Compound & Space group & Case & Theory & Remark & Result & experiment \\
\hline
brookite TiO2 & Pbca & -0.8% biaxial strain in the (010) plane & PBEsol & - & directionally averaged hole effective mass (harmonic mean) 1.397 m₀; strain-induced change in total energy 1.254 meV per atom; average in-plane stress (tensile positive) -2.144 GPa & unstrained TiO2 (anatase, I41/amd): hole mass 0.8 m_e \\
AlO6ScY2 & R-3 & - & PBEsol & - & directionally averaged hole effective mass (harmonic mean) 0.974 m₀; shear modulus (VRH average) 79.84 GPa; Young's modulus (Voigt–Reuss–Hill average) 204.5 GPa; elastic stiffness c11 337.6 GPa; elastic stiffness c12 139.1 GPa & - \\
cubic O3SrTi & Pm-3m & +2% uniaxial strain along [110], other dimensions held & PW91 & - & directionally averaged hole effective mass (harmonic mean) 1.206 m₀; strain-induced change in total energy 4.350 meV per atom; uniaxial normal stress (compression negative) 5.986 GPa & - \\
YNbO4 & P21 & -1% biaxial strain in the (001) plane & r2SCAN & - & directionally averaged hole effective mass (harmonic mean) 1.727 m₀; strain-induced change in total energy 2.771 meV per atom; average in-plane stress (tensile positive) -3.405 GPa & - \\
In3Ga2P4As & R3m & +1.5% uniaxial strain along [0001] & PBE & doubtful: the gap is so narrow that the bands may be inverted & directionally averaged hole effective mass (harmonic mean) 0.061 m₀ & - \\
Mo2SeTe3 & P-6m2 & -2% biaxial strain in the (0001) plane & LDA & doubtful: the gap is so narrow that the bands may be inverted & directionally averaged hole effective mass (harmonic mean) 0.962 m₀ & - \\
MoSTe3W & Pmc21 & +3% biaxial strain in the (001) plane, other dimensions held & rev-vdW-DF2 & - & directionally averaged hole effective mass (harmonic mean) 1.368 m₀; strain-induced change in total energy 21.64 meV per atom; average in-plane stress (tensile positive) 4.686 GPa & - \\
CdO4Sc2 & Fd-3m & - & LAK & doubtful & directionally averaged hole effective mass (harmonic mean) 0.996 m₀ & - \\
AuC4IrRb4 & P-3m1 & - & optB88-vdW & - & directionally averaged hole effective mass (harmonic mean) 0.656 m₀ & - \\
Li2Se4SnZn & I-4 & -1% biaxial strain in the (001) plane & PBE & - & directionally averaged hole effective mass (harmonic mean) 0.431 m₀; strain-induced change in total energy 0.617 meV per atom; average in-plane stress (tensile positive) -0.353 GPa & - \\
GaS & - & two-dimensional (2D) nanosheet, +1.5% biaxial strain in its plane & LDA & doubtful & directionally averaged hole effective mass (harmonic mean) 2.672 m₀ & - \\
F4NaP & Cmcm & - & PBE+D3(BJ) & - & directionally averaged hole effective mass (harmonic mean) 3.040 m₀ & - \\